| crystal | space group | case | theory | remark | result |
|---|---|---|---|---|---|
| amorphous Si3N4 with 4.3 NH2 and 4.3 NH per nm² | - | hexamethyldisilazane adsorbed, 1.16 nm² cell | transition-state theory on ωB97M-V//r2SCAN+rVV10 | not checked against measurements; one patch of a glass that a learned potential made; the slab has a lower form | Arrhenius activation energy of molecular desorption at 250 °C 0.79 eV; log10 of the molecular desorption rate constant in s⁻¹ at 150 °C 8.8; log10 of the molecular desorption rate constant in s⁻¹ at 250 °C 10.6; log10 of the molecular desorption rate constant in s⁻¹ at 350 °C 11.8; log10 of the molecular desorption rate constant in s⁻¹ at 450 °C 12.7 |
| amorphous InGaZnO4 quenched at 3 K/ps | - | In atom (bonded to 6 O; 3.63 Å from the defect) at an O vacancy holding one H (charge -1; as H on metal; the missing O was bonded to 1 In, 1 Ga and 2 Zn; nearest metals Ga at 1.7 Å, Zn at 1.9 Å, In at 2.4 Å, Zn at 2.5 Å and Ga at 3.5 Å) | DFT-r2SCAN | such values missed their lab check, which had only other elements; a learned potential made the glass; it may ionize in a larger cell; metals trap two of the electrons, and in HSE06 such forms are almost never as stable as charge +1 | ¹¹⁵In quadrupole coupling C_Q (eQV_zz/h) -162 MHz; asymmetry parameter η of the electric field gradient tensor 0.80 |
| gaseous c-C3H6 | - | name: cyclopropane | binary-encounter-Bethe (BEB) theory on Hartree-Fock orbitals with an ωB97M-V threshold | - | peak total electron-impact ionisation cross-section 7.85 Å² |
| amorphous 2:1:2 indium-gallium-zinc oxide | - | O atom (of a hydroxyl; neighbours In at 2.21 Å (which has 6 O), In at 2.32 Å (6 O), In at 2.34 Å (5 O); H at 0.993 Å; 0.99 Å from the defect) at interstitial H (charge +1; as a hydroxyl; nearest metals In at 2.5 Å, Ga at 2.7 Å, In at 2.7 Å, In at 2.9 Å and Ga at 2.9 Å) | HSE06 on r2SCAN geometries | such values missed their lab check; a learned potential made the glass | C_Q (e²qQ/h) of ¹⁷O -4.97 MHz; asymmetry parameter η of the electric field gradient tensor 0.54 |
| H-terminated Si(111) (one H per surface Si atom) | - | etch step (*Si)GeBr3 + HCl(g) → *SiH + GeBr3Cl(g) (HCl breaking the last Ge-Si back bond), 1.15 nm² slab model | HSE06-D3(BJ)//r2SCAN+rVV10 | its k-points omit Γ, so the gap may be too wide | calculated E_gap (thin slab, incl. surface states, before reaction) 1.85 eV; highest occupied level of the slab relative to the vacuum level before reaction -5.91 eV; position of the slab's lowest empty level prior to reaction, with the vacuum level set to zero -4.06 eV; calculated energy gap Eg of the thin slab with its surface states at the transition state 1.31 eV; calculated gap between the highest occupied and lowest unoccupied levels of the thin slab, surface states included, after the step and loss of any gaseous product 1.85 eV; E_HOMO − E_vac of the slab (after the step, any gaseous product desorbed) -5.27 eV |
| the reaction Al(N(CH3)2)* → Al* + N(CH3)2* on Al/Ir-terminated IrAl(110) | - | - | RPBE//rev-vdW-DF2 | - | energy barrier for the surface reaction from the adsorbed initial state 1.90 eV |
| 4H-SiC(000-1) with bilayer-height steps and H termination away from the reaction site | - | reaction NH3(g) → NH2* + H* (dissociative adsorption; NH2 goes to the Si atom and H to the C atom) at an atom of a step's edge and the lower terrace's nearest (bare Si and bare C), lateral cell area of 2.62 nm² | RPBE//r2SCAN+rVV10 | not checked against measurements | adsorption energy before reaction (negative if bound) -0.03 eV; E_rxn (product vs. separated reactants) -3.23 eV |
| hydroxylated monoclinic HfO2(-111), with 2.3 terminal OH and 2.3 bridging OH per nm² | - | Si atom (bonded to 3 H, and to O of the surface) of intact adsorbed SiH4, coverage 0.76 per nm² | HSE06 ΔSCF on r2SCAN+rVV10 geometries | not checked against measurements | EB(Si 2p3/2) − EB(Si 2p3/2 of Si bonded to 4 H in gas-phase SiH4) -1.04 eV |
| O vacancy with added N near the amorphous Al2O3/amorphous InGaZnO4 interface | - | z = 2.4 Å into amorphous InGaZnO4, with z = 0 at interface 1 | DFT-HSE06 | one site in one model; this method missed its lab check | 14N isotropic hyperfine interaction at the main spin-bearing atom, charge state 0 31.5 MHz |
| CNC(CH3)(O)NC adsorbed on Ni(111) | - | - | r2SCAN+rVV10//rev-vdW-DF2 | the same calculation in rev-vdW-DF2 missed its lab check | reaction energy of formation from gaseous CH4, NH3, H2O and H2 7.06 eV |
| the gas-phase dissociation InMe2(Me-amd) → InMe2 + Me-amd | - | Me-amd: N,N'-dimethylacetamidinato | r2SCAN-D4//ωB97X-D3(BJ) | not checked against measurements | bond strength (BDE, 0 K) 3.39 eV |
| gas-phase EI fragmentation pathway WO2H2 + e⁻ → W(O)H2 + O⁺ + 2e⁻ | - | - | B2GP-PLYP-D3(BJ)//ωB97X-D3(BJ) | not checked against measurements | Eth (thermochemical, 0 K) 21.35 eV |
| gas-phase reaction BEt3 + H2O → BEt2(OH) + C2H6 | - | - | ωB97M-V//PBE0-D3(BJ) | - | 298 K reaction enthalpy -133.3 kJ mol⁻¹; reaction Gibbs free energy at 298 K and 1 bar -136 kJ mol⁻¹; reaction Gibbs free energy at 500 K and 1 bar -138 kJ mol⁻¹; reaction Gibbs free energy at 700 K and 1 bar -139 kJ mol⁻¹ |
| gas-phase formation of Rh(CH2CHCH2)2(CH3O) and CH3CHCH2 from Rh(CH2CHCH2)3 and CH3OH by protonolysis | - | - | ωB97X-D3(BJ) | - | Rh–C bond distance (reacting bond, first reactant) 2.13 angstrom; BO_Mayer(Rh–C) of the reacting bond in reactant 1 1.77; Hirshfeld charge q_Rh in reactant 1 0.39 e; r(H-O) for the reacting bond of reactant 2 0.96 angstrom; Mayer's bond order for the reacting hydrogen-oxygen bond in the second-listed reactant 0.98 |
| NiAl | Pm-3m | N bound to the Al vacancy, N coordinated by 2 Ni and 3 Al, one Ni atom displaced from its own site onto the Al sublattice | DFT-r2SCAN | rough, from a coarse k-mesh | trace of the relaxation volume tensor -1.6 Å3 |
| gaseous CrO | - | name: chromium monoxide | binary-encounter-Bethe (BEB) theory on Hartree-Fock orbitals with an ωB97M-V threshold | not checked against measurements; Hartree-Fock's electronic state may differ from DFT's | peak total electron-impact ionisation cross-section 4.78 Å²; electron energy at the peak of the ionisation cross section 87 eV |